First-principles data

Compound & Space group & Case & Method & Remark & Result \\
\hline
sodium–cesium neutral-atom pair in isolation & - & lowest electronic state found, head-on collision, vs. center-of-mass energy & scalar-relativistic ωB97M-V & not checked against measurements & r$_{min}$ at 1 eV 2.425 Å; r$_{min}$ at 3 eV 2.102 Å; r$_{min}$ at 10 eV 1.725 Å; r$_{min}$ at 30 eV 1.378 Å; r$_{min}$ at 100 eV 1.023 Å; r$_{min}$ at 300 eV 0.772 Å \\
aqueous oxidation of the Si-H bond of SiH(SiH3)2-H (a cluster model of silicon) by H2O2 with F⁻ & - & 3 more explicit waters, c(etchant) = 1 mol/L, etchant preassembled, oxidation in multiple steps & DLPNO-CCSD(T)/CBS//B3LYP-D4 plus ωB97M-V/SMD solvation & this method missed its lab check; the change with temperature is unreliable & log₁₀(k$_{TST}$/s⁻¹) per bond (80 °C, [preassociated etchant] = 1 M) -6.1 \\
antipolar orthorhombic (Pbca) ZrO2 with Y on 6.25% of the cation sites, Ga on 6.25% of the cation sites and compensating vacancies on 3.12% of the O sites & - & stress-free, one quasi-random Zr28Y2Ga2O62 cell & r²SCAN+rVV10 & - & volume per cation site 33.70 Å3 \\
the fcc Ir(111) / 4 atomic planes of Mo2N (fcc metal with ordered N in half of its octahedral holes)(001) / fcc Ir(111) junction & - & listed from the bottom up, matched at 17:6:17 surface cells, strained by up to 2.1%, each crystal's close-packed rows turned from the last one's by 4° then 4°, the two leads aligned & DFT (r2SCAN) & an idealized interface; a layer is distorted or partly rebuilt; a lower structure may exist & areal Bader charge density of the bottom Ir -4.2 e/nm²; Q$_{Bader}$/A of the Mo$_{2}$N 8.2 e/nm²; electrons lost per unit area by the upper Ir (Bader analysis, negative if gained) -4.0 e/nm² \\
intermediate of the gas-phase ligand exchange NbF5 + Al(N(CH3)2)3 → Nb(N(CH3)2)F4 + Al(N(CH3)2)2F & - & singlet, with both the reactant and the product bonds & PW6B95-D3(BJ)//ωB97X-D3(BJ) & not checked against measurements & relative enthalpy at 298 K (vs. separated reactants) -174.6 kJ mol⁻¹ \\
gaseous MoI2⁺ & - & quartet, cation of: molybdenum diiodide & ωB97X-D3(BJ) & - & Mo Hirshfeld charge 0.68 e; Hirshfeld partial charge on each iodine atom 0.16 e; net Hirshfeld spin population at the Mo site 2.96; Hirshfeld spin population per I atom 0.02 \\
titanium nitride TiN & - & sulfur substituting for nitrogen & DFT-PBEsol & not checked against measurements & triply degenerate eigenvalue of the elastic dipole tensor (> 0 for dilatation of the crystal) 19.8 eV \\
parallel bilayer of boron phosphide on MoS2 in AbA Ab stacking & - & site letters run upward, cations lowercase and anions uppercase, layers constrained to equal in-plane lattice constants & optB86b-vdW & not checked against measurements & change in electrostatic potential from the bottom vacuum to the top vacuum 145.3 mV \\
non-defect O atom near the interface of a-InGaZnO$_{4}$ with an a-SiO$_{2}$ overlayer (interface model 2) & - & 3.4 Å into the amorphous InGaZnO4 from interface 2, total charge +1, reaction: O-H → H on another O, sought towards the channel's middle & DFT (r2SCAN) & one path at one site in one model; not checked against measurements & forward activation energy 0.64 eV \\
alpha-Al$_{2}$O$_{3}$ & - & sulfur substituting for oxygen, total spin moment of 1 μB in the +3 charge state and 0 μB in the +2 charge state, with a metastable structure in the +3 charge state & hybrid DFT (HSE06) & one charge is never the lowest (negative U) & total mass-weighted distortion ΔQ (+3/+2) 2.53 amu^½ Å; max. atomic displacement, +3/+2 0.33 Å \\
fragmentation Ta(CH$_{3}$)$_{3}$(a) → Ta(CH$_{3}$)$_{2}$(a) + CH$_{3}$(a) on (10$\bar{1}$1)-oriented ε-TaN with nitrogen termination & - & - & r²SCAN+rVV10//rev-vdW-DF2 & this method puts whole depositions too far uphill & Δ$_{r}$E for separately adsorbed species -0.45 eV \\
Al & Fm-3m & Y on Al's site at the top of the slip by 1/6[11-2] on (111) & DFT (r2SCAN) & not checked against measurements & segregation energy at the site closest to the fault plane (negative = bound) -0.393 eV; change in fault energy per 1% of sites, estimated for a dilute random solid solution -22.4 mJ/m² \\
polar orthorhombic (Pca21) ZrO$_{2}$ with Fe on 6.25% of the cation sites and compensating vacancies on 1.56% of the O sites & - & zero stress, one Zr$_{30}$Fe$_{2}$O$_{63}$ special quasirandom structure (SQS) & DFT (LDA) & not checked against measurements & orientationally averaged ε$_{∞}$ 5.68 \\
SnF4(001) & - & reaction Sn(CH3)* + F* + CH4(g) → Sn(CH3)2* + HF(g) at a top Sn atom (originally bonded to 6 F), 1.65 nm² cell & ωB97M-V//r²SCAN+rVV10 & not checked against measurements; a state may be metastable & reaction energy of ligand uptake 1.92 eV \\
gaseous Rh(acac)2 & - & name: bis(acetylacetonato)rhodium & ωB97M-V//ωB97X-D3(BJ) & - & Rh 4d contribution to the orbital from which the electron is removed in vertical ionisation 44 %; O 2p contribution to the orbital from which the electron is removed in vertical ionisation 31 %; C 2p contribution to the orbital from which the electron is removed in vertical ionisation 23 %; rms radius of the hole orbital for vertical ionization 2.2 Å \\
hydrogen interstitial in low-density a-InGaZnO$_{4}$ with a density of 5.24 g cm⁻³ & - & - & HSE06 (relaxed in HSE06) & a learned potential made the glass; not checked against measurements; in r2SCAN it would probably ionise first at some sites & SD over sites of the lowest one-hop barrier, H moving among the metal atoms, q = -1 0.28 eV \\
chlorinated ($\bar{1}$11) facet of m-HfO$_{2}$ carrying 9.2 Cl per square nanometre & - & reaction Hf* + Cl* + CH3OH(g) → Hf(OCH3)* + HCl(g) at a top Hf atom (originally bonded to 4 O and 3 Cl), in-plane supercell area: 1.31 nm2 & rev-vdW-DF2//r²SCAN+rVV10 & not checked against measurements; includes the strain of a crowded layer; may include a rearrangement of the surface & reaction energy of ligand uptake -0.54 eV \\
acid hydrolysis of the Si–F bond in Si(OH)$_{3}$-F by aqueous H$_{3}$O⁺ & - & 3 additional explicit water molecules, 1 M etchant, associative mechanism & ωB97M-V/C-PCM//B3LYP-D4 & this method missed its lab check; the change with temperature is unreliable; probably too high, as the hydronium must stay beside the bond & decadic logarithm of the Eyring–Polanyi rate per bond in s⁻¹ at 80 °C with etchant at 1 mol dm⁻³ -4.1; decadic logarithm of the Eyring–Polanyi rate per bond in s⁻¹ at 160 °C with etchant at 1 mol dm⁻³ -2.8 \\
Cl at the 52.2° Σ75 (3 $\bar{4}$ 0)/(2 $\bar{1}$1 10) asymmetric GB in bcc W & - & lowest-energy configuration found, 2.66 solute atoms/nm² & r²SCAN + Landauer transport & this method missed its lab check on pure metals' clean boundaries; the solute changed the boundary's structure & impurity-induced excess boundary resistance (resistance × area) 0.052 fΩ m²; specific resistance (resistance × area) 1.68 fΩ m²; mean electron reflectivity seen from the (3 $\bar{4}$ 0) grain 57.6 %; mean electron reflectivity seen from the (2 $\bar{1}$1 10) grain 58.0 %; area-normalized Landauer conductance 0.3444 ×10¹⁵ S/m² \\
Mg-doped Ir(111) (one substitutional dopant, site 4.4 Å below the surface) & - & - & r²SCAN+rVV10 on rescaled rev-vdW-DF2 geometries & the same calculation in rev-vdW-DF2 missed its lab check on pure metals & substitutional formation energy E$_{form}$ (Mg supplied by solid magnesium, Ir removed to solid iridium) -0.59 eV \\
gaseous AlCl3(NH2Me) & - & - & PBE0-D3(BJ) & - & dipole moment μ 6.37 D; energy of the highest occupied molecular orbital -8.50 eV; computed E$_{gap}$ (HOMO-LUMO) 7.57 eV; ZPVE 192.7 kJ mol⁻¹; standard entropy S° at 298 K 399 J/(mol K); harmonic vibrational frequency of the most intense IR band 566 1/cm \\
bare Pt(111) surface & - & MoCl5 adsorbed, 1.07 nm² periodic slab model & transition-state theory on r²SCAN+rVV10 & includes a change of the surface's moments; its electronic state is in doubt & Arrhenius desorption activation energy of the intact molecule at 250 °C 3.17 eV; log10(A$_{des}$ / s⁻¹) for molecular desorption at 250 °C 18.1; log10 of the molecular desorption rate constant in s⁻¹ at 150 °C -19.7; log10 of the molecular desorption rate constant in s⁻¹ at 250 °C -12.5; log10 of the molecular desorption rate constant in s⁻¹ at 350 °C -7.6; log10 of the molecular desorption rate constant in s⁻¹ at 450 °C -4.1 \\
anatase-type TiO$_{2}$ containing 1 oxygen vacancy and 1 Ti-site Ba for every 16 formula units & - & most favorable arrangement found, cell and ions relaxed, space group Pm, axes referred to ideal anatase, a ≤ b & DFT (LDA) & not checked against measurements; the anatase cell is partly reconstructed; functionals disagree on whether it's polar; includes local shifts around the defects & mean polar off-centring of titanium along the a axis 0.000 Å; mean polar off-centring of titanium along the b axis 0.042 Å; average Ti polar off-centering along c 0.041 Å \\
B33 ZrNi & Cmcm & r2SCAN structure, axes a < c < b & r²SCAN+SOC & the lattice has imaginary phonons at 295 K in one or more functionals & average Fermi velocity 4.41 ×10⁵ m/s \\
Al$_{2}$O$_{3}$/InP(001) stack (In-terminated substrate) & - & Al atom (bonded to 4 O at 1.75 to 1.84 Å; 1.1 Å into the amorphous Al2O3 from the interface) in a stack & hybrid DFT (HSE06) & one small model of the interface & net charge on Al from ground-state IAO population analysis 1.32 e \\
technetium–gold neutral-atom pair in isolation & - & unrestricted formalism, lowest electronic state obtained & scalar-relativistic r²SCAN & - & number of excess majority-spin electrons at a distance of 1.5 Å 4; number of excess majority-spin electrons at a distance of 1.6 Å 4; number of excess majority-spin electrons at a distance of 1.8 Å 4; number of excess majority-spin electrons at a distance of 2 Å 6; number of excess majority-spin electrons at a distance of 2.2 Å 6 \\
wurtzite-type GaN with ytterbium substituted on 16.7% of the cation sites & - & 0 GPa, Ga$_{40}$Yb$_{8}$N$_{48}$ quasirandom supercell, single configuration, one polar domain & hybrid DFT (HSE06) & the same calculation in r2SCAN+rVV10 missed its lab check & d33 6.7 pm/V; d31 -2.9 pm/V; d15 -3.5 pm/V; d33,f (clamped film, along c) 4.41 pm/V \\
c-In$_{2}$O$_{3}$ & - & gallium substituting for indium, charge +1, spin 1/2, on the In site with 6 O at a mean 2.18 Å, about C1 symmetry, nucleus: In with 6 O at 2.11 to 2.34 Å, 2.34 Å from the atom with the most spin & hybrid DFT (HSE06) & the isotropic part lacks core polarization & isotropic hyperfine coupling constant a$_{iso}$ for ¹¹⁵In -38.1 MHz; axial hyperfine parameter b for indium-115 (with A∥ = a + 2b) -2.03 MHz \\
gallium arsenide GaAs & P6$_{3}$mc & (11$\bar{2}$0) PSF, 1/2[1$\bar{1}$01] shift, periodic faults 30 Å apart & HSE06 on r²SCAN geometries & not checked against measurements & computed bandgap of the fault-free crystal 1.349 eV \\
missing nitrogen atom near the interface of Al$_{0.5}$Ga$_{0.5}$N coherently grown on GaN(0001) & - & 6.2 Å into the GaN from interface 2 (N-face (000$\bar{1}$) GaN against Al$_{0.5}$Ga$_{0.5}$N), site bonded to 4 Ga & hybrid DFT (HSE06) & one site in one model; this method missed its lab check & mass-weighted distortion ΔQ (+3/+1) 7.5 amu^½ Å \\
CFC(O)CCO(a) → CFCO(a) + CCO(a) on the copper (111) surface & - & - & r²SCAN+rVV10//rev-vdW-DF2 & not checked against measurements & Δ$_{r}$E for separately adsorbed species -0.03 eV \\
(2×1)-reconstructed silicon (100) surface with one bromine atom bonded to each dimer atom & - & one impact of a neutral 25 eV Ar atom, incident along the normal, aimed at a point 0.1 Å from the highest atom, which is Br, on a line that passes 0.10 Å from Br 2.1 Å above the top and 0.70 Å from Si at the top, slab at 0 K & r²SCAN molecular dynamics & not checked against measurements; one trajectory, not a mean & KE of reflected Ar 4.60 eV; percentage of initial kinetic energy retained by the reflected argon 18.4 %; outgoing angle of the reflected argon atom with respect to the surface normal 13 degrees; deflection angle of the reflected Ar from its incoming direction 167 degrees \\